{"formula": "Li3Ir", "sg": "#225", "case": "(311) facet", "xc": "DFT-r2SCAN", "surface energy [J/m2]": 0.12}
{"formula": "MgInF5", "sg": "#15", "case": "(10-2) facet", "xc": "DFT-r2SCAN", "surface energy [J/m2]": 0.61}
{"formula": "cubic double perovskite barium magnesium tungstate", "case": "(210) facet", "xc": "DFT-r2SCAN", "surface energy [J/m2]": 1.25}
{"formula": "Y2Mg3Zn3", "sg": "R3m", "case": "(01-15) surface", "xc": "DFT-r2SCAN", "surface energy [J/m2]": 1.19}
{"formula": "Pr3AsSe2", "sg": "#71", "case": "(010) facet", "xc": "DFT-r2SCAN", "surface energy [J/m2]": 0.60}
{"formula": "β-mercuric chromate", "case": "(111) facet, spin polarisation off", "xc": "r2SCAN+rVV10", "surface energy [J/m2]": 0.49}
{"formula": "NaSrAs", "sg": "#189", "case": "(11-22) facet", "xc": "DFT-r2SCAN", "remark": "perhaps lowered by a distortion", "surface energy [J/m2]": 0.73}
{"formula": "A15 Mo3Ir", "case": "(321) facet", "xc": "DFT-r2SCAN", "surface energy [J/m2]": 3.00}
{"formula": "Sc2GeO5", "sg": "#15", "case": "(001) facet", "xc": "r2SCAN+rVV10", "remark": "perhaps lowered by a distortion", "surface energy [J/m2]": 1.28}
{"formula": "Tb5Tl3", "sg": "#140", "case": "(001) facet", "xc": "DFT-r2SCAN", "surface energy [J/m2]": 1.00}
{"formula": "RuNbO4", "sg": "#109", "case": "(310) facet", "xc": "DFT-r2SCAN", "surface energy [J/m2]": 1.42}
{"formula": "copper zinc silicon sulfide", "sg": "#7", "case": "(032) facet", "xc": "r2SCAN+rVV10", "remark": "may be polar", "surface energy [J/m2]": 0.65}
{"formula": "CdBe2Se3", "sg": "#43", "case": "(010) facet", "xc": "r2SCAN+rVV10", "surface energy [J/m2]": 0.55}
{"formula": "AgGe2As3", "sg": "#9", "case": "(001) facet", "xc": "DFT-r2SCAN", "surface energy [J/m2]": 0.52}
{"formula": "ZnSnBi2", "sg": "#122", "case": "(112) facet", "xc": "r2SCAN+rVV10", "surface energy [J/m2]": 0.55}
{"formula": "BiPd2O4", "sg": "#2", "case": "(1-10) facet", "xc": "DFT-r2SCAN", "surface energy [J/m2]": 0.85}
{"formula": "Sc7Ir2Te2", "sg": "Imm2", "case": "(011) surface", "xc": "DFT-r2SCAN", "surface energy [J/m2]": 0.80}
{"formula": "MnAu3Al", "sg": "P21/m", "case": "(20-1) surface", "xc": "DFT-r2SCAN", "surface energy [J/m2]": 0.92}
{"formula": "Rb2Hg3Sn2S8", "sg": "#14", "case": "(110) facet", "xc": "r2SCAN+rVV10", "surface energy [J/m2]": 0.36}
{"formula": "KBaCu2Te4", "sg": "I4mm", "case": "(100) surface", "xc": "r2SCAN+rVV10", "surface energy [J/m2]": 0.50}
{"formula": "Ag2CrF8", "sg": "#2", "case": "(1-10) facet", "xc": "DFT-r2SCAN", "surface energy [J/m2]": 0.22}
{"formula": "CaZn4O5", "sg": "#156", "case": "(21-30) facet", "xc": "DFT-r2SCAN", "surface energy [J/m2]": 0.82}
{"formula": "SnC2O4", "sg": "C2/c", "case": "(11-1) surface", "xc": "r2SCAN+rVV10", "surface energy [J/m2]": 0.19}
{"formula": "Ca4Nb2O9", "sg": "P-3c1", "case": "(0001) surface", "xc": "DFT-r2SCAN", "surface energy [J/m2]": 0.86}
{"formula": "Ba2BiO4", "sg": "#139", "case": "(211) facet", "xc": "DFT-r2SCAN", "surface energy [J/m2]": 0.48}
{"formula": "W3B2", "sg": "#65", "case": "(061) facet", "xc": "DFT-r2SCAN", "surface energy [J/m2]": 3.18}
{"formula": "CuMnHfS4", "sg": "#74", "case": "(001) facet", "xc": "DFT-r2SCAN", "surface energy [J/m2]": 0.48}
{"formula": "Sn3Se3S", "sg": "#11", "case": "(20-1) facet", "xc": "r2SCAN+rVV10", "remark": "perhaps lowered by a distortion", "surface energy [J/m2]": 0.28}
{"formula": "CuSi", "sg": "#71", "case": "(017) facet", "xc": "DFT-r2SCAN", "remark": "perhaps lowered by a distortion", "surface energy [J/m2]": 0.97}
{"formula": "Mg3TeSe2", "sg": "#36", "case": "(100) facet", "xc": "r2SCAN+rVV10", "surface energy [J/m2]": 0.53}
{"formula": "Fe2Co3Ga", "sg": "#164", "case": "(10-14) facet", "xc": "DFT-r2SCAN", "surface energy [J/m2]": 2.41}
{"formula": "Mg2HgCdSe4", "sg": "#121", "case": "(001) facet", "xc": "DFT-r2SCAN", "surface energy [J/m2]": 0.56}